compound & symmetry & system & method & result & observed \\
\hline
ordered In₀.₂Ga₀.₄Al₀.₄P & Imm2 & -3.6% biaxial strain in the (010) plane & LDA & orientationally averaged effective hole mass (harmonic average) 0.273 mₑ; E_strained − E_unstrained 30.03 meV per atom; avg. in-plane stress (+ = tension) -6.446 GPa & - \\
Al₃Ga₃N₅As & Cm & - & LAK & density of states within about 0.4 eV of the Fermi energy 0.032 states/eV per atom & - \\
TiSiO₄ & Cmmm & -1% biaxial strain in the (001) plane & PBE & average volume per atom 9.2 Å3/atom & - \\
HfSiO₄ & Cmmm & - & HSE06@PBE & computed Eg 3.82 eV & HfSiO4 (amorphous): band gap 6.0 eV \\
ordered Si₀.₅Sn₀.₅ & P3̄m1 & - & PBE & a 4.209 angstrom; c 7.183 angstrom; calculated density 4.424 g/cc; mean nearest-neighbour (NN) spacing 2.567 angstrom & - \\
SnPbHf2O6 & Amm2 & -1% biaxial strain in the (010) plane & GLLB-SC & effective mass of electrons 0.38 mₑ & - \\
ordered Ga₀.₇₅Al₀.₂₅As₀.₇₅Sb₀.₂₅ & Pmm2 & - & HSE06+D3(BJ)-ATM & computed minimum vertical band gap 1.406 eV & - \\
Ni3Ag2CuSn2 & Pm & +0.5% biaxial strain in the (010) plane & MACE-MPA-0 (machine-learned potential) & average volume per atom 15.2 Å3/atom & - \\